{"compound": "α-cristobalite SiO2(101) with 4.9 single silanols per nm²", "system": "band of the Si-O stretch of OH bonded to Si (mixed with the bend of OH bonded to Si; motion of the slab's own bonds; 8 modes per cell) at the reacting site before the step In-O-H* + HfCl4 → In-O-HfCl3* + HCl (earlier: InMe3 binds at O-H and loses Me as CH4, then H2O replaces the grafted group's Me with OH, releasing CH4 (twice)), 1.6 nm² cell", "method": "rev-vdW-DF2", "remark": "such values missed their lab check in r2SCAN+rVV10", "intensity-weighted band center in the harmonic approximation [1/cm]": 917}